Calculated properties

crystal & symmetry & theory & calculated bandgap energy [eV] & observed \\
\hline
TlGaAl$_2$As$_4$ & I$\bar{4}$2m & DFT-HSE06 & 1.25 & - \\
Ba$_2$InSb$_3$Te & Cm & DFT-HSE06 & 0.48 & - \\
Cs$_3$CuSn$_4$ & Pmmn & DFT-HSE06 & 1.11 & - \\
PbCu$_2$GeS$_4$ & P3$_1$21 & DFT-HSE06 & 2.16 & PbCu2GeS4 (trigonal): band gap 1.55 eV \\
CaYO$_2$F & R3m & DFT-r2SCAN & 3.47 & - \\
NaLi$_2$Al$_3$(N$_3$)$_3$N$_3$ & Pmn2$_1$ & DD-r2SCANH & 5.42 & - \\
AgAl2P5 & I-42m & HSE06+D3 & 1.53 & - \\
BaSrMgIrO6 & F-43m & DFT-HSE06 & 1.52 & - \\
Sc$_2$TeS$_2$ & Immm & DFT-HSE06 & 1.52 & - \\
GaN & P6$_3$cm & DFT-HSE06 & 2.80 & GaN (2H, P63mc): band gap 3.44 eV (direct) \\
KBaBi & P6$_3$/mmc & DFT-r2SCAN & 0.36 & - \\
Mn2TiGe & Fm-3m & DFT-r2SCAN & 0.00 & - \\